{"compound": "TaNbMoRh", "space_group": "F-43m", "system": "neutral Mo-on-Ta antisite, 32-atom cell", "method": "r2SCAN", "average outward breathing displacement of the defect's nearest neighbours [angstrom]": 0.048, "max. displacement of host atoms [angstrom]": 0.101}
{"compound": "TiRb2BrI5", "space_group": "I4mm, tetragonal", "system": "neutral iodine antisite on the bromine site, calculated in a cell of 36 atoms", "method": "HSE06", "average outward breathing displacement of the defect's nearest neighbours [angstrom]": 0.143, "max. displacement of host atoms [angstrom]": 0.143}
{"compound": "AlIrNbLi", "space_group": "F-43m, cubic", "system": "neutral lithium antisite on the iridium site, calculated in a cell of 32 atoms", "method": "r2SCAN", "average outward breathing displacement of the defect's nearest neighbours [angstrom]": -0.027, "max. displacement of host atoms [angstrom]": 0.042}
{"compound": "Cd6S5Te", "space_group": "Cm, monoclinic", "system": "neutral vacancy on the sulfur sublattice (site 5 of 5), calculated in a cell of 36 atoms", "method": "r2SCAN", "average outward breathing displacement of the defect's nearest neighbours [angstrom]": -0.237, "max. displacement of host atoms [angstrom]": 0.665}
{"compound": "InPtTi6", "space_group": "Pm-3, cubic", "system": "neutral indium antisite on the titanium site, calculated in a cell of 32 atoms", "method": "r2SCAN", "average outward breathing displacement of the defect's nearest neighbours [angstrom]": 0.039, "max. displacement of host atoms [angstrom]": 0.163}
{"compound": "GaAl7N8", "space_group": "Amm2", "system": "neutral N vacancy (site 1 of 6), 48-atom cell", "method": "r2SCAN", "average outward breathing displacement of the defect's nearest neighbours [angstrom]": -0.018, "max. displacement of host atoms [angstrom]": 0.189}
{"compound": "NbZr5HfN7", "space_group": "R3m, rhombohedral", "system": "neutral vacancy on the zirconium sublattice (site 2 of 5), calculated in a cell of 42 atoms", "method": "r2SCAN", "average outward breathing displacement of the defect's nearest neighbours [angstrom]": 0.083, "max. displacement of host atoms [angstrom]": 0.199}
{"compound": "SnGa2Co2", "space_group": "P-3m1, trigonal", "system": "neutral gallium antisite on the cobalt site, calculated in a cell of 30 atoms", "method": "PBEsol", "average outward breathing displacement of the defect's nearest neighbours [angstrom]": 0.064, "max. displacement of host atoms [angstrom]": 0.226}
{"compound": "Cu11Sb3", "space_group": "Pm", "system": "neutral Sb vacancy (site 1 of 3), 28-atom cell", "method": "r2SCAN", "average outward breathing displacement of the defect's nearest neighbours [angstrom]": -0.058, "max. displacement of host atoms [angstrom]": 0.264}
{"compound": "ZrSc5P6", "space_group": "C2/m, monoclinic", "system": "neutral zirconium antisite on the scandium site (site 2 of 3), calculated in a cell of 36 atoms", "method": "r2SCAN", "average outward breathing displacement of the defect's nearest neighbours [angstrom]": -0.001, "max. displacement of host atoms [angstrom]": 0.006}
{"compound": "AlCu5Ni2", "space_group": "Pbam, orthorhombic", "system": "neutral aluminum antisite on the nickel site, calculated in a cell of 32 atoms", "method": "r2SCAN", "average outward breathing displacement of the defect's nearest neighbours [angstrom]": 0.031, "max. displacement of host atoms [angstrom]": 0.130}
{"compound": "CrIrAl2", "space_group": "Fm-3m", "system": "neutral Al vacancy, 32-atom cell", "method": "r2SCAN", "average outward breathing displacement of the defect's nearest neighbours [angstrom]": -0.039, "max. displacement of host atoms [angstrom]": 0.131}
{"compound": "InRh2U2", "space_group": "P4/mbm, tetragonal", "system": "neutral vacancy on the indium sublattice, calculated in a cell of 30 atoms", "method": "PBEsol", "average outward breathing displacement of the defect's nearest neighbours [angstrom]": 0.045, "max. displacement of host atoms [angstrom]": 0.089}
{"compound": "MnY2Se4", "space_group": "Fd-3m, cubic", "system": "neutral vacancy on the selenium sublattice, calculated in a cell of 28 atoms", "method": "r2SCAN", "average outward breathing displacement of the defect's nearest neighbours [angstrom]": 0.575, "max. displacement of host atoms [angstrom]": 2.011}
{"compound": "NiPt4Ti5Ge5", "space_group": "Cm, monoclinic", "system": "neutral vacancy on the titanium sublattice (site 1 of 5), calculated in a cell of 45 atoms", "method": "r2SCAN", "average outward breathing displacement of the defect's nearest neighbours [angstrom]": -0.055, "max. displacement of host atoms [angstrom]": 0.064}
{"compound": "In3Sc2YN6", "space_group": "P4/mmm, tetragonal", "system": "neutral vacancy on the scandium sublattice, calculated in a cell of 48 atoms", "method": "r2SCAN", "average outward breathing displacement of the defect's nearest neighbours [angstrom]": 0.192, "max. displacement of host atoms [angstrom]": 0.308}
{"compound": "Cu2NiSr", "space_group": "R3m, rhombohedral", "system": "neutral vacancy on the copper sublattice (site 2 of 2), calculated in a cell of 32 atoms", "method": "r2SCAN", "average outward breathing displacement of the defect's nearest neighbours [angstrom]": -0.002, "max. displacement of host atoms [angstrom]": 0.207}
{"compound": "NaAuS", "space_group": "P63/mmc", "system": "neutral Au vacancy, 24-atom cell", "method": "r2SCAN", "remark": "doubtful: the cell's symmetry or starting geometry may have kept it from a lower structure", "average outward breathing displacement of the defect's nearest neighbours [angstrom]": -0.031, "max. displacement of host atoms [angstrom]": 0.193}
{"compound": "Ni2CoFe", "space_group": "P4/mmm, tetragonal", "system": "neutral vacancy on the nickel sublattice, calculated in a cell of 32 atoms", "method": "r2SCAN", "average outward breathing displacement of the defect's nearest neighbours [angstrom]": -0.028, "max. displacement of host atoms [angstrom]": 0.057}
{"compound": "MoWGe2Si2", "space_group": "P4/mmm, tetragonal", "system": "neutral silicon antisite on the molybdenum site, calculated in a cell of 24 atoms", "method": "r2SCAN", "average outward breathing displacement of the defect's nearest neighbours [angstrom]": 0.039, "max. displacement of host atoms [angstrom]": 0.042}
{"compound": "Sn5Ge4Si", "space_group": "Cm, monoclinic", "system": "neutral vacancy on the tin sublattice (site 2 of 5), calculated in a cell of 30 atoms", "method": "r2SCAN", "average outward breathing displacement of the defect's nearest neighbours [angstrom]": -0.428, "max. displacement of host atoms [angstrom]": 0.548}
{"compound": "vacancy-ordered double perovskite cesium hexaiodoplatinate", "system": "neutral vacancy on the iodine sublattice, calculated in a cell of 36 atoms", "method": "r2SCAN", "average outward breathing displacement of the defect's nearest neighbours [angstrom]": 0.084, "max. displacement of host atoms [angstrom]": 0.196}
{"compound": "GeSi13", "space_group": "R3m", "system": "neutral Si vacancy (site 2 of 13), 42-atom cell", "method": "PBEsol", "average outward breathing displacement of the defect's nearest neighbours [angstrom]": -0.483, "max. displacement of host atoms [angstrom]": 1.127}
{"compound": "Ga2In5P6As", "space_group": "P1, triclinic", "system": "neutral vacancy on the gallium sublattice (next to 2 As and 2 P), calculated in a cell of 28 atoms", "method": "r2SCAN", "average outward breathing displacement of the defect's nearest neighbours [angstrom]": -0.341, "max. displacement of host atoms [angstrom]": 1.240}
{"compound": "TiTaRuAl5", "space_group": "P4/mmm", "system": "neutral Ta-on-Al antisite (next to 8 Al and 4 Ta), 32-atom cell", "method": "r2SCAN", "average outward breathing displacement of the defect's nearest neighbours [angstrom]": 0.024, "max. displacement of host atoms [angstrom]": 0.076}
{"compound": "Ga2AuSe4", "space_group": "P-42m, tetragonal", "system": "neutral vacancy on the gallium sublattice, calculated in a cell of 28 atoms", "method": "r2SCAN", "average outward breathing displacement of the defect's nearest neighbours [angstrom]": -0.624, "max. displacement of host atoms [angstrom]": 0.885}
{"compound": "Ga6InP3As4", "space_group": "P1, triclinic", "system": "neutral vacancy on the arsenic sublattice (site 1 of 4), calculated in a cell of 28 atoms", "method": "r2SCAN", "average outward breathing displacement of the defect's nearest neighbours [angstrom]": -0.186, "max. displacement of host atoms [angstrom]": 0.789}
{"compound": "Sn3GeSi8", "space_group": "P3m1, trigonal", "system": "neutral tin antisite on the silicon site (site 8 of 8), calculated in a cell of 48 atoms", "method": "r2SCAN", "average outward breathing displacement of the defect's nearest neighbours [angstrom]": 0.147, "max. displacement of host atoms [angstrom]": 0.200}
{"compound": "ZrMnLi2Se4", "space_group": "P2/m, monoclinic", "system": "neutral vacancy on the zirconium sublattice, calculated in a cell of 32 atoms", "method": "r2SCAN", "remark": "not the ground state", "average outward breathing displacement of the defect's nearest neighbours [angstrom]": 0.109, "max. displacement of host atoms [angstrom]": 0.273}
{"compound": "Au3Sb2", "space_group": "P21/c, monoclinic", "system": "neutral antimony antisite on the gold site (4-fold site), calculated in a cell of 30 atoms", "method": "PBEsol", "average outward breathing displacement of the defect's nearest neighbours [angstrom]": 0.154, "max. displacement of host atoms [angstrom]": 1.035}
{"compound": "CdPd5P", "space_group": "P4/mmm, tetragonal", "system": "neutral palladium antisite on the cadmium site, calculated in a cell of 28 atoms", "method": "r2SCAN", "average outward breathing displacement of the defect's nearest neighbours [angstrom]": -0.029, "max. displacement of host atoms [angstrom]": 0.038}
{"compound": "Pd9Cr2Sb", "space_group": "P4/mmm, tetragonal", "system": "neutral vacancy on the chromium sublattice, calculated in a cell of 24 atoms", "method": "r2SCAN", "average outward breathing displacement of the defect's nearest neighbours [angstrom]": -0.021, "max. displacement of host atoms [angstrom]": 0.152}